Simulation summary

Within HISS, W on Ga's site with added H near the interface of amorphous Al2O3 on β-Ga2O3(-201) (2.3 Å into the β-Ga2O3 from interface 1) (remark: one site in one model; the passivant doesn't stay bonded at the defect; its depth differs with its charge; not checked against measurements) is found to have a passivation reaction energy (negative if exothermic) exchanging atoms with H2 molecules (Fermi level at mid-gap of β-Ga2O3) of -1.07 eV. Within r2SCAN, a Si vacancy with added 4 H near the interface of HfO2/SiO2 on Si0.75Ge0.25(001) strained to Si (3.1 Å into the Si0.75Ge0.25 from interface 1, the upper (001) face of Si0.75Ge0.25 against SiO2) (remark: one site in one model; the defect moves or rebonds away from this site; not checked against measurements) is found to have a passivation reaction energy (negative if exothermic) exchanging atoms with H2 molecules (Fermi level at mid-gap of Si0.75Ge0.25) of -2.86 eV. Within HSE06, an O-vacancy–H complex near the SiO$_2$/Si$_{0.75}$Ge$_{0.25}$(001) interface (Si$_{0.75}$Ge$_{0.25}$ strained to Si) (0.4 angstroms inside the SiO$_2$ (amorphous) from interface 1) (remark: one site in one model; its depth differs with its charge; not checked against measurements) is found to have a passivation reaction energy (negative if exothermic) exchanging atoms with H2 molecules (Fermi level at mid-gap of Si0.75Ge0.25) of 0.88 eV. O on C's site with added H near the interface of nitrided SiO2 on the polar faces of 4H-SiC (nitrided SiO$_2$/4H-SiC interface 1 (Si face, (0001)), 0.9 Å into the 4H-SiC) was studied in r2SCAN (remark: one site in one model; not checked against measurements), where its passivation reaction energy (negative if exothermic) exchanging atoms with H2 molecules (Fermi level at mid-gap of 4H-SiC) equals -0.29 eV.